Calculated properties

## CuAu-I Ga0.5Al0.5As, K_i center, ordered phase of the alloy
DD-RSH-CAM results
remark: the carriers may be the host's own; a lower state may be missing; a further charge may be stable; this method missed its lab check
sole stable charge state: 1 e